According to r2SCAN ΔSCF on r2SCAN+rVV10 geometries, a Mg atom (in C5H5Mg; bonded to 5 C, and to 3 O of the surface) of the adsorbed product of the step O-H* + MgCp2 → O-Mg(C5H5)* + CpH on hydroxylated wurtzite ZnO(10-10), with 3.0 terminal OH, 3.0 bridging OH and 3.0 H2O per nm² (coverage 0.75 per nm²) (remark: its lab check passed, but had no case like this; its calibration, in a metal, may not carry over; the product may have lower forms) has a core-level Mg 2p3/2 binding energy (from the vacuum level of the adsorbate-free surface, calibrated to one measured line) of 54.81 eV.